First-principles data

vdW-DF-cx predicts that the (0001) surface plane of RhBa3C3N3 (P63/m, hexagonal) (8.6 Å slab) has a work function φ of 1.1 eV.
HSE06 hybrid DFT gives the (001) surface of KTlCdSnTe4 (I222) (12.7 Å film) a calculated E_gap of 1.9 eV.
GGA-PBEsol gives the (0 1 0) surface plane of W3Ti (Immm, orthorhombic) (4.4 Å slab) an E_surf of 3.1 J/m².
r2SCAN meta-GGA predicts that the (0 1 0) surface plane of ZnCd3S3Se (Cm, monoclinic) (10.2 Å slab) has an E_surf of 0.4 J/m².
HSE06 hybrid DFT gives Ta2ScLuO8 (P2, monoclinic) a calculated E_gap of 5.8 eV.
HSE06 hybrid DFT predicts that the (0 0 1) surface plane of TlRb2Br3 (Immm, orthorhombic) (14.3 Å slab) has an E_vac − E_CBM of 1.1 eV.
r2SCAN meta-GGA predicts that Ag2Nb3 (I4/mmm, tetragonal) has an electronic DOS in a window of about ±0.2 eV centered on the Fermi energy of 0.637 states/eV per atom.
GGA-PBEsol predicts that Sn substituting for Sb (site 1 of 3) in Ca2TiPd3Sb4 (C222) (1 in 12) has a length of lattice vector a of 6.179 Å, a b lattice parameter of 6.232 Å, a c lattice constant of 11.56 Å, an average bond length at the dopant site (4 nearest neighbors) of 2.710 Å and a change in average atomic volume of -0.366 %.
r2SCAN meta-GGA gives a neutral missing F atom in AcCN2F (P21/m, monoclinic) (40-atom supercell, elemental reference states) an energy of formation of 6.6 eV.
r²SCAN+rVV10 gives ordered MoSe0.75Te1.25 (Cm, monoclinic) (remark: doubtful) a m_e* of 0.58 m_e.
MACE-MPA-0+D3(BJ) (machine-learned potential) gives the (11-20) surface of KInO2 (P63/mmc) (6.6 Å film) an E_surf of 1.0 J/m².
HSE03 gives In4CuAg2 (C2/m, monoclinic) a calculated E_gap of 0.0 eV.